Computed values

Calculations on the gas-phase ion-pair formation e⁻ + CMe4 → CH2tBu⁺ (rearranged) + H⁻ + e⁻ (parent molecule: neopentane) with r2SCAN-D4//ωB97X-D3(BJ) (remark: not checked against measurements) yield a thermochemical threshold at 0 K of 9.92 eV. Calculations on an H atom (of a hydroxyl; nearest O at 1.022 and 1.48 Å; its O has Zn at 2.14 Å (which has 4 O), In at 2.19 Å (5 O), In at 2.23 Å (6 O)) at interstitial H (charge -1; as a hydroxyl; nearest metals Zn at 2.5 Å, In at 2.6 Å, In at 2.7 Å, Zn at 2.8 Å and In at 2.8 Å) in amorphous indium zinc oxide with an atomic In:Zn ratio of 1:1 with LAK on r2SCAN geometries (remark: such values missed their lab check, which had only other elements; a learned potential made the glass; it may ionize in a larger cell; metals trap two of the electrons, and in HSE06 such forms are almost never as stable as charge +1; includes a lasting rearrangement of the glass) yield a quadrupolar coupling C_Q(²H) of 0.135 MHz and an asymmetry parameter of the nuclear quadrupole interaction of 0.04.